At the r2SCAN on HSE06 geometries level, the Va_O–Na_Zn pair in wurtzite ZnO in P6_3mc, no. 186 (charge 0, spin 1/2, about Cs symmetry, nucleus: Na with 3 O at 2.16 to 2.18 Å, part of the defect, 3.27 Å from the atom with the most spin) (remark: this charge is never the stable one) shows a ²³Na quadrupolar coupling constant CQ of 5.16 MHz and a N↑ − N↓ in the atom's Voronoi cell of 0.082 electrons.